{"compound": "Ir(111)-supported Al5 cluster", "system": "lowest form found, unreacted with the surface", "method": "RPBE", "remark": "the same calculation in r2SCAN+rVV10 missed its lab check; a larger cell may hold a lower, longer shape", "energy released per atom when isolated adatoms aggregate into the cluster (positive if exothermic) [eV]": 0.18, "single-atom removal energy, referenced to an isolated adatom on the surface [eV]": 0.26, "formation energy per atom with respect to bulk metal [eV]": -0.96, "binding energy per atom relative to free atoms (positive = bound) [eV]": 4.12, "reaction energy for dissociation into adsorbed fragments of 3 and 2 atoms [eV]": 0.30}